Simulation summary

According to HSE06 ΔSCF on r²SCAN+rVV10 geometries, an O atom (in ClMoO2; bonded to Mo) of the adsorbed product of the step O-H* + MoO2Cl2 → O-MoO2Cl* + HCl on hydroxylated h-La2O3(0001) with 10.0 OH nm⁻² (surface concentration Γ = 0.83 nm⁻²) (remark: its lab check passed, but had no case like this; one of several forms of this termination; the surface is metastable, as it has a lower form; the substrate's O line converged slowly; the product may have lower forms; a little less sure, as it converged slowly) has an O 1s binding energy shift relative to the substrate peak of 2.62 eV.
According to HSE06 ΔSCF on r²SCAN geometries, an O atom (neighbours Zn at 2.02 Å (which has 4 O), In at 2.06 Å (5 O), In at 2.16 Å (4 O), In at 2.24 Å (6 O)) in amorphous In-Zn oxide (In:Zn = 2:1) (defect-free, quenched sample 1) (remark: not checked against measurements; a learned potential made the glass) has an O 1s XPS binding energy shift vs. the mean over O atoms in the defect-free film of 0.02 eV.
According to r²SCAN ΔSCF, a selenium monovacancy complexed with an oxygen dopant on a selenium site in 2H-tungsten diselenide (space group P63/mmc, hexagonal) (2H polytype, at the measured lattice, charge 0, atom: O with 3 W at 2.05 Å, part of the defect) (remark: such values missed their lab check) has a ΔE_B(O 1s) relative to O_Se (q = 0) of -0.01 eV, an O 1s initial-state CLS vs. O_Se (q = 0) of -0.02 eV and a core-hole screening contribution to the O 1s binding-energy shift with respect to substitutional O_Se with charge 0 of 0.01 eV.
According to r²SCAN ΔSCF, an O atom (neighbours Ga at 1.85 Å (which has 4 O), Zn at 2.00 Å (4 O), In at 2.06 Å (4 O); 2.88 Å from the defect) at interstitial H (charge -1; as H on metal; nearest metals Zn at 1.7 Å, In at 1.9 Å, Ga at 3.1 Å, Ga at 3.4 Å and Zn at 3.4 Å) in amorphous InGaZnO4 of low density (5.53 g/cm³) (remark: not checked against measurements; a learned potential made the glass; usually not the lowest form at this charge; without the cell's charged background, about 0.2 eV higher per unit of positive charge) has an O 1s XPS binding energy shift vs. the mean over O atoms in the defect-free film of -0.50 eV.
According to r²SCAN ΔSCF on HSE06 geometries, an O atom (bonded to 3 Al at 1.78 to 2.00 Å; 6.4 Å from the defect's centre; 5.0 Å into the amorphous Al2O3 from the interface at the Ga face (0001) of Al0.25Ga0.75N) at an O vacancy (charge 0; 3.2 Å into the amorphous Al2O3 from the interface at the N face (000-1) of Al0.25Ga0.75N) in a stack of Al2O3/Al0.25Ga0.75N(0001) interface (remark: atoms' shifts narrowly missed their lab check; one small model of the interface; the glass has partly ordered) has an O 1s BE shift vs. the same atom without the defect of 0.00 eV.
According to HSE06 ΔSCF on r²SCAN+rVV10 geometries, an O atom (in Cl4HOSi2; bonded to H and Si; accepting an H bond from O, donating an H bond to O) of the adsorbed product of the step O-Si(SiCl3)Cl2* + H2O → O-Si(SiCl3)Cl(OH)* + HCl (earlier: Si2Cl6 binds at O-H and loses Cl as HCl; SiCl3 = trichlorosilyl) on α-cristobalite SiO2(101) with 4.9 single silanols per nm² (coverage 0.61 per nm²) (remark: not checked against measurements; the product may have lower forms) has an O 1s BE shift from O with 2 bonded H neighbors in H2O vapor of -1.43 eV.
At the LAK ΔSCF on r²SCAN geometries level, an O atom (neighbours In at 2.09 Å (which has 5 O), In at 2.10 Å (6 O), In at 2.10 Å (3 O); 3.03 Å from the defect) at interstitial H (charge -1; as H on metal; nearest metals In at 1.7 Å, In at 3.1 Å, In at 3.2 Å, Ga at 3.4 Å and Ga at 3.5 Å) in In-Ga-Zn oxide (amorphous, 2:2:1 metal atomic ratio) (remark: not checked against measurements; a learned potential made the glass; usually not the lowest form at this charge; includes a lasting rearrangement of the glass; without the cell's charged background, about 0.2 eV higher per unit of positive charge) shows an O 1s XPS binding energy shift vs. the mean over O atoms in the defect-free film of -1.00 eV.
At the HSE06 ΔSCF level, an O atom (bonded to 1 Al at 1.78 Å and 1 Ga at 1.85 Å with an angle of 121°; 0.9 Å into the amorphous Al2O3 from the interface at the Ga face (0001) of GaN) in a stack of Al2O3 on GaN(0001) (remark: atoms' shifts narrowly missed their lab check; one small model of the interface; the glass has partly ordered) shows an E_B − ⟨E_B⟩ for O 1s (average taken inside the amorphous Al2O3) of -1.48 eV.
At the PBEsol ΔSCF on HSE06 geometries level, an O atom (bonded to 1 C at 1.47 Å and 1 Si at 1.64 Å with an angle of 115°; bonded to the added C; 0.8 Å into the amorphous SiO2 from the interface at the Si face (0001) of 4H-SiC) at interstitial C (charge 0; 1.0 Å into the amorphous SiO2 from the interface at the Si face (0001) of 4H-SiC) in a stack of SiO2 on 4H-SiC(0001) and (000-1) (remark: atoms' shifts narrowly missed their lab check; one small model of the interface; a bond of the stack has broken) shows an O 1s BE shift (reference: mean peak position inside the amorphous SiO2, defect absent) of -0.87 eV, an initial-state contribution to the O 1s core-level shift relative to the mean line position inside defect-free amorphous SiO2 of 0.19 eV and a final-state term in ΔE_B(O 1s), taking the interior mean of the defect-free amorphous SiO2 as zero of -1.06 eV.
According to RPBE ΔSCF on r²SCAN+rVV10 geometries, an O atom (bonded to C, and to Ru of the surface) of intact adsorbed tBuCOOH on Ru(0001)-p(2×2)-O (θ = 1/4, hcp sites) (surface concentration Γ = 0.99 nm⁻²) (remark: not checked against measurements) has a core-level O 1s binding-energy shift (relative to O bonded to C in gaseous tBuCOOH, after adding the adsorbate-free surface's work function) of -0.74 eV.
According to r²SCAN ΔSCF on HSE06 geometries, an O atom (bonded to 2 Si at 1.63 Å with an angle of 151°; 3.5 Å from the defect's centre; 0.1 Å into the amorphous SiO2 from the interface) at a Si dangling bond (backed by three Si, a centre of the Pb family) (charge +1; 1.5 Å into the Si from the interface) in a stack of atomistic model 2 of SiO2 on the (110) surface of silicon (remark: atoms' shifts narrowly missed their lab check; one small model of the interface) has an O 1s BE shift (reference: mean peak position inside the amorphous SiO2, defect absent) of -0.69 eV.
At the PBEsol ΔSCF on r²SCAN+rVV10 geometries level, an O atom (bonded to H and C, and to Zr of the surface; donating an H bond to O) of intact adsorbed EtOH on hydroxylated monoclinic ZrO2(-111), with 4.5 bridging OH per nm² (coverage 0.75 per nm²) (remark: not checked against measurements; a bond of the surface opens) shows a core-level O 1s binding-energy shift (relative to O bonded to H and C in gaseous EtOH) of -1.59 eV.
At the LAK ΔSCF on r²SCAN geometries level, an O atom (of a hydroxyl; neighbours In at 2.17 Å (which has 6 O), In at 2.37 Å (6 O), In at 2.45 Å (5 O); H at 0.976 Å; 0.98 Å from the defect) at an O vacancy holding two H (charge +2; as one H on metal and a hydroxyl; the missing O was bonded to 4 In; nearest metals In at 2.0 Å, In at 2.3 Å, In at 2.4 Å, In at 3.0 Å and In at 3.7 Å) in amorphous In2O3 (remark: a learned potential made the glass; without the cell's charged background, about 0.2 eV higher per unit of positive charge) shows an O 1s XPS binding energy shift vs. the mean over O atoms in the defect-free film of 1.93 eV.
At the HSE06 ΔSCF level, the mean line of the regular O atoms inside the amorphous SiO2 in a stack of orthorhombic-phase (100) Hf0.5Zr0.5O2 on top of a-SiO2 (remark: one small model of the interface; the alloy is an ordered stand-in; includes this model's interface dipole) shows an O 1s binding energy minus its mean value inside the orthorhombic Hf0.5Zr0.5O2 of 1.84 eV.
At the r²SCAN ΔSCF level, an O atom (neighbours Zn at 1.95 Å (which has 4 O), In at 2.13 Å (4 O), In at 2.17 Å (5 O), In at 2.29 Å (5 O); 2.46 Å from the defect) at an O vacancy holding one H (charge +1; as H on metal; the missing O was bonded to 3 In; nearest metals In at 1.8 Å, In at 2.2 Å, In at 2.3 Å, In at 3.2 Å and In at 3.6 Å) in In-Ga-Zn oxide (amorphous, 10:1:1 metal atomic ratio) (remark: not checked against measurements; a learned potential made the glass; without the cell's charged background, about 0.2 eV higher per unit of positive charge) shows an O 1s XPS binding energy shift vs. the mean over O atoms in the defect-free film of 0.53 eV.
At the r²SCAN ΔSCF on HSE06 geometries level, an O atom (bonded to 4 Hf at 2.07 to 2.42 Å; 4.0 Å from the defect's centre; 2.9 Å into the amorphous HfO2 from the interface) at a Si dangling bond (backed by three Si) with Sb in place of the Si (charge 0; 0.3 Å into the Si from the interface) in a stack of HfO2 layer on the (001) surface of silicon (remark: atoms' shifts narrowly missed their lab check; one small model of the interface) shows an O 1s BE shift vs. the same atom without the defect of -0.07 eV.